Simulation summary

Formula & Symmetry & Method & Result \\
\hline
IrFeY$_2$Si$_2$ & P-4m2 & DFT-r2SCAN & Y 4d projected DOS at the Fermi level (states/eV per Y atom) 0.56; Fe 3d projected DOS at the Fermi level (states/eV per Fe atom) 0.66; Ir 5d projected DOS at the Fermi level (states/eV per Ir atom) 0.18; Si 3p projected DOS at the Fermi level (states/eV per Si atom) 0.18 \\
Ni$_2$BaP$_4$ & Fddd & DFT-r2SCAN & Ba 5d projected DOS at the Fermi level (states/eV per Ba atom) 0.15; Ni 3d projected DOS at the Fermi level (states/eV per Ni atom) 0.57; P 3p projected DOS at the Fermi level (states/eV per P atom) 0.25 \\
Mn$_2$HfSiC & Cmcm & DFT-r2SCAN & Hf 5d projected DOS at the Fermi level (states/eV per Hf atom) 0.44; Mn 3d projected DOS at the Fermi level (states/eV per Mn atom) 0.84; Si 3p projected DOS at the Fermi level (states/eV per Si atom) 0.092; C 2p projected DOS at the Fermi level (states/eV per C atom) 0.16 \\
Ba2BiS3 & Immm & r2SCAN+rVV10 & Ba 5d projected DOS at the Fermi level (states/eV per Ba atom) 0.021; Bi 6s projected DOS at the Fermi level (states/eV per Bi atom) 0.007; Bi 6p projected DOS at the Fermi level (states/eV per Bi atom) 0.31; S 3p projected DOS at the Fermi level (states/eV per S atom) 0.050 \\
Rh$_2$VTa & P4/mmm & DFT-r2SCAN & Ta 5d projected DOS at the Fermi level (states/eV per Ta atom) 0.53; V 3d projected DOS at the Fermi level (states/eV per V atom) 0.83; Rh 4d projected DOS at the Fermi level (states/eV per Rh atom) 0.25 \\
WVN & P4/nmm & DFT-r2SCAN & V 3d projected DOS at the Fermi level (states/eV per V atom) 0.64; W 5d projected DOS at the Fermi level (states/eV per W atom) 0.48; N 2p projected DOS at the Fermi level (states/eV per N atom) 0.065 \\
PtVZr$_2$N & P4/mmm & DFT-r2SCAN & Zr 4d projected DOS at the Fermi level (states/eV per Zr atom) 0.21; V 3d projected DOS at the Fermi level (states/eV per V atom) 0.12; Pt 5d projected DOS at the Fermi level (states/eV per Pt atom) 0.076; N 2p projected DOS at the Fermi level (states/eV per N atom) 0.019 \\
WV$_3$Hf$_2$ & R-3m & DFT-r2SCAN & Hf 5d projected DOS at the Fermi level (states/eV per Hf atom) 1.30; V 3d projected DOS at the Fermi level (states/eV per V atom) 1.52; W 5d projected DOS at the Fermi level (states/eV per W atom) 0.36 \\
MoGaB & Cmcm & DFT-r2SCAN & Mo 4d projected DOS at the Fermi level (states/eV per Mo atom) 0.54; Ga 4s projected DOS at the Fermi level (states/eV per Ga atom) 0.019; Ga 4p projected DOS at the Fermi level (states/eV per Ga atom) 0.073; B 2p projected DOS at the Fermi level (states/eV per B atom) 0.046 \\
BaCeNiSe4 & P21/m & r2SCAN+rVV10 & Ba 5d projected DOS at the Fermi level (states/eV per Ba atom) 0.034; Ce 5d projected DOS at the Fermi level (states/eV per Ce atom) 0.036; Ce 4f projected DOS at the Fermi level (states/eV per Ce atom) 2.72; Ni 3d projected DOS at the Fermi level (states/eV per Ni atom) 0.35; Se 4p projected DOS at the Fermi level (states/eV per Se atom) 0.14 \\
Bi$_4$In$_{15}$Mg & P4/mmm & r2SCAN+rVV10 & In 5s projected DOS at the Fermi level (states/eV per In atom) 0.13; In 5p projected DOS at the Fermi level (states/eV per In atom) 0.26; Bi 6s projected DOS at the Fermi level (states/eV per Bi atom) 0.035; Bi 6p projected DOS at the Fermi level (states/eV per Bi atom) 0.52 \\
Pt$_3$BaGeSi & Cmcm & DFT-r2SCAN & Ba 5d projected DOS at the Fermi level (states/eV per Ba atom) 0.27; Pt 5d projected DOS at the Fermi level (states/eV per Pt atom) 0.26; Ge 4s projected DOS at the Fermi level (states/eV per Ge atom) 0.052; Ge 4p projected DOS at the Fermi level (states/eV per Ge atom) 0.39; Si 3p projected DOS at the Fermi level (states/eV per Si atom) 0.34 \\
Li3Sr2HgSb4 & P-4m2 & r2SCAN+rVV10 & Sr 4d projected DOS at the Fermi level (states/eV per Sr atom) 0.033; Hg 5d projected DOS at the Fermi level (states/eV per Hg atom) 0.001; Sb 5s projected DOS at the Fermi level (states/eV per Sb atom) 0.017; Sb 5p projected DOS at the Fermi level (states/eV per Sb atom) 0.14 \\
BiSb$_2$Te$_3$ & P-3m1 & r2SCAN+rVV10 & Bi 6s projected DOS at the Fermi level (states/eV per Bi atom) 0.00; Bi 6p projected DOS at the Fermi level (states/eV per Bi atom) 0.035; Sb 5s projected DOS at the Fermi level (states/eV per Sb atom) 0.002; Sb 5p projected DOS at the Fermi level (states/eV per Sb atom) 0.024; Te 5s projected DOS at the Fermi level (states/eV per Te atom) 0.004; Te 5p projected DOS at the Fermi level (states/eV per Te atom) 0.007 \\
Ag$_2$EuKTe$_4$ & P4mm & r2SCAN+rVV10 & Ag 4d projected DOS at the Fermi level (states/eV per Ag atom) 0.041; Eu 5d projected DOS at the Fermi level (states/eV per Eu atom) 0.066; Eu 4f projected DOS at the Fermi level (states/eV per Eu atom) 3.35; Te 5s projected DOS at the Fermi level (states/eV per Te atom) 0.011; Te 5p projected DOS at the Fermi level (states/eV per Te atom) 0.25 \\
PdNbGe & Pnma & DFT-r2SCAN & Nb 4d projected DOS at the Fermi level (states/eV per Nb atom) 1.02; Pd 4d projected DOS at the Fermi level (states/eV per Pd atom) 0.37; Ge 4s projected DOS at the Fermi level (states/eV per Ge atom) 0.013; Ge 4p projected DOS at the Fermi level (states/eV per Ge atom) 0.21 \\
InCu$_2$Sr$_6$ & Immm & DFT-r2SCAN & Sr 4d projected DOS at the Fermi level (states/eV per Sr atom) 0.68; Cu 3d projected DOS at the Fermi level (states/eV per Cu atom) 0.052; In 5s projected DOS at the Fermi level (states/eV per In atom) 0.018; In 5p projected DOS at the Fermi level (states/eV per In atom) 1.08 \\
Ba3Cu2P4 & C2/m & DFT-r2SCAN & Ba 5d projected DOS at the Fermi level (states/eV per Ba atom) 0.75; Cu 3d projected DOS at the Fermi level (states/eV per Cu atom) 0.052; P 3p projected DOS at the Fermi level (states/eV per P atom) 0.14 \\
Pd$_3$YBa$_4$O$_{12}$ & R-3m & DFT-r2SCAN & Ba 5d projected DOS at the Fermi level (states/eV per Ba atom) 0.070; Y 4d projected DOS at the Fermi level (states/eV per Y atom) 0.021; Pd 4d projected DOS at the Fermi level (states/eV per Pd atom) 0.86; O 2p projected DOS at the Fermi level (states/eV per O atom) 0.47 \\
Zn$_5$CuNi$_2$ & I4/mmm & DFT-r2SCAN & Ni 3d projected DOS at the Fermi level (states/eV per Ni atom) 0.61; Cu 3d projected DOS at the Fermi level (states/eV per Cu atom) 0.11; Zn 3d projected DOS at the Fermi level (states/eV per Zn atom) 0.009 \\
CdYbGe & P-62m & DFT-r2SCAN & Yb 5d projected DOS at the Fermi level (states/eV per Yb atom) 0.093; Yb 4f projected DOS at the Fermi level (states/eV per Yb atom) 0.24; Cd 4d projected DOS at the Fermi level (states/eV per Cd atom) 0.003; Ge 4s projected DOS at the Fermi level (states/eV per Ge atom) 0.008; Ge 4p projected DOS at the Fermi level (states/eV per Ge atom) 0.058 \\
NiVTa & Amm2 & DFT-r2SCAN & Ta 5d projected DOS at the Fermi level (states/eV per Ta atom) 0.83; V 3d projected DOS at the Fermi level (states/eV per V atom) 0.94; Ni 3d projected DOS at the Fermi level (states/eV per Ni atom) 0.60 \\
Zn$_3$Cu$_2$Pd$_2$ & C2/m & DFT-r2SCAN & Pd 4d projected DOS at the Fermi level (states/eV per Pd atom) 0.15; Cu 3d projected DOS at the Fermi level (states/eV per Cu atom) 0.079; Zn 3d projected DOS at the Fermi level (states/eV per Zn atom) 0.008 \\
PdCu2Zn8 & Imm2 & DFT-r2SCAN & Pd 4d projected DOS at the Fermi level (states/eV per Pd atom) 0.14; Cu 3d projected DOS at the Fermi level (states/eV per Cu atom) 0.074; Zn 3d projected DOS at the Fermi level (states/eV per Zn atom) 0.006 \\